Computed values

[r2SCAN+rVV10] OH-terminated m-HfO2(-111) (terminal OH: 2.3 nm⁻², bridging OH: 2.3 nm⁻²), surface Hf atom (bonded to 6 O, and to Se of the adsorbate; 1.7 Å below the adsorbate-free surface's top heavy atom) beside reacted H2Se (split into HSe (on Hf) and H (on O)), adsorbed at a surface density of 0.76 × 10¹⁴ per cm² (remark: other products may be lower): shortest Hf–O bond = 2.11 Å, d_max(Hf–O) = 2.27 Å, interatomic distance of the Hf-Se bond (substrate to adsorbate) = 2.79 Å